{"compound": "zinc-blende GaAs", "space_group": "F-43m", "system": "Cu on Ga's site next to Ga on As's site, charge -2, atom: Cu with 3 As at 2.33 Å and 1 Ga at 2.66 Å, part of the defect", "method": "PBEsol ΔSCF on r2SCAN geometries", "remark": "such values missed their lab check, which had only other elements; one k-point can split like atoms by about 0.3 eV; less sure, as charge may have moved towards the hole", "ΔE_B(Cu 2p) relative to Cu_Ga (q = -2) [eV]": 0.48}
{"compound": "monoclinic hafnium(IV) oxide", "system": "(Cu_i–Mg_Hf) defect complex, charge -3, atom: Cu with 4 O at 1.94 to 2.49 Å, 1 Mg at 2.53 Å and 3 Hf at 2.56 to 2.75 Å, part of the defect", "method": "HSE06 ΔSCF on r2SCAN geometries", "remark": "such values missed their lab check, which had only other elements", "ΔE_B(Cu 2p) relative to Cu_Hf (q = -3) [eV]": 1.66}